Cr3Pd (space group Pm-3n)
functional: GGA-PBEsol
energy of formation: 0.20 eV/atom